DFT results

r2SCAN with semicore states run on non-crystalline Ga-Zn oxide of metal composition Ga:Zn = 2:1, O atom (bonded to 2 Ga and 2 Zn at 1.89 to 2.15 Å), quenched, defect-free, sample ID 2 (remark: such values missed their lab check; a learned potential made the glass) finished: quadrupole coupling C_Q of ¹⁷O = -3.07 MHz